crystal & symmetry & method & remark & average volume per atom [A^3/atom] \\
\hline
Cs₂TeI₄ & I4/mmm & HSE06 & - & 56 \\
Ir2Co3 & I4/mmm & r2SCAN & doubtful & 12 \\